First-principles data

* monoclinic ZrO2 (P21/c), Ta on Zr's site next to Y on Zr's site, charge +1, spin 1/2, about C1 symmetry, nucleus: Zr with 7 O at 2.03 to 2.34 Å, 2.17 Å from the atom with the most spin: DD-PBE0 on HSE06 geometries (remark: the isotropic part is numerically unsure by about 3 MHz; the isotropic part lacks core polarization) ⁹¹Zr Fermi contact term A_iso 9.97 MHz